crystal, system, theory, remark, TS energy vs. gas-phase reactant [eV]
elementary step BH3* → BH2* + H* on F-covered Mo(110) with 7.1 preadsorbed F atoms per nm², in-plane cell area 1.12 nm², rev-vdW-DF2, "this method missed its lab check on clean surfaces' barriers; the layer rearranges into a higher form than its reference, and a lower one may exist; any barrier to entering the layer is left out", -2.04
the reaction Ru(cymene)(chd)* → Ru(cyclo[C(C(CH3)2)CHCHC(CH3)CHCH])(chd)* + H* on Ru(0001) precovered with 3.8 NH per nm², "1.59 nm² cell, chd: 1,3-cyclohexadiene, cymene: p-cymene", RPBE//rev-vdW-DF2, "the barrier may be too high, as the path starts above the reactants' lowest state; any barrier to entering the layer is left out", 2.54